Stillinger-Weber (force field) predicts that Hg5Se4Te [I-4m2] has a lowest optical phonon at the zone centre (negative if imaginary) of 33.04 cm⁻¹.

MACE-MPA-0 (machine-learned potential) predicts that the In-Au-Sn compound In3AuSn [Cm] has a lowest optical phonon at the zone centre (negative if imaginary) of 13.61 cm⁻¹.

PBEsol predicts that the Co-Pt-Ni compound CoPt3Ni2 [P4/mmm] has a lowest optical phonon at the zone centre (negative if imaginary) of 70.94 cm⁻¹.

MEAM (force field) gives the Mn-Fe-Ni compound MnFe2Ni [P4/mmm] a lowest optical phonon at the zone centre (negative if imaginary) of 126.8 cm⁻¹.

PET-OMat-S (machine-learned potential) gives HfTiNbN3 (hafnium titanium niobium nitride) [Imm2] a lowest optical phonon at the zone centre (negative if imaginary) of 112.8 cm⁻¹.

PET-OMat-S+D3(BJ) (machine-learned potential) predicts that Ga2TeSe [P3m1] has a lowest optical phonon at the zone centre (negative if imaginary) of 20.00 cm⁻¹.

PBE predicts that TlBiSSe [C2/m] has a lowest optical phonon at the zone centre (negative if imaginary) of 33.73 cm⁻¹.

PET-OMat-S (machine-learned potential) predicts that Ag2NiSn [Pmn21] has a lowest optical phonon at the zone centre (negative if imaginary) of 56.64 cm⁻¹.